{"compound": "Fe3B2", "space_group": "P4/mbm", "method": "r²SCAN", "volume [Å³ per atom]": 8.8}
{"compound": "Ca2Al2SiO7", "space_group": "P21", "method": "r²SCAN+U ΔSCF, scaled to measurement", "energy of Ce³⁺'s lowest 4f-5d absorption [eV]": 3.45, "energy of Ce³⁺'s 5d-4f emission [eV]": 3.13}
{"compound": "GaN", "space_group": "P42/mnm", "system": "(100) surface", "method": "r²SCAN", "surface energy [J/m²]": 1.28}
{"compound": "TiTaVO6", "space_group": "P42nm, no. 102", "method": "r²SCAN+U", "overpotential of oxygen evolution [V]": 1.62, "free energy of the step from OH to O [eV]": 0.54, "free energy of adsorbed OH [eV]": -0.59, "distance from 1.6 eV of the free energy of the step from OH to O [eV]": 1.06}
{"compound": "Hf2BiH", "space_group": "P4/nmm, no. 129", "method": "r²SCAN+rVV10", "shear modulus [GPa]": 27, "Young's modulus [GPa]": 71}
{"compound": "Be2BPN4", "space_group": "I-42m", "system": "(102) surface", "method": "r²SCAN", "ionization potential [eV]": 5.70}
{"compound": "Tl2CuVSe4", "space_group": "C2", "system": "(110) surface", "method": "r²SCAN+rVV10", "remark": "may be polar", "surface energy [J/m²]": 0.40}
{"compound": "TiPd5Te", "space_group": "P4/mmm", "system": "(001) surface", "method": "r²SCAN", "surface energy [J/m²]": 0.21}
{"compound": "Hf3GeO8", "space_group": "P-1, no. 2", "method": "r²SCAN", "formation energy [eV per atom]": -3.24}
{"compound": "Ca2MnAl2GeSi2", "space_group": "P3m1, no. 156", "method": "r²SCAN", "formation energy [eV per atom]": -0.35}
{"compound": "LiTlZn2O4", "space_group": "Pmn21, no. 31", "method": "a fit to the RPA's screening (on r²SCAN's bands)", "inverse range of the screening [Å⁻¹]": 1.30}
{"compound": "Hf2GaC", "space_group": "P63/mmc, no. 194", "method": "PBEsol", "shear modulus [GPa]": 108, "Young's modulus [GPa]": 261}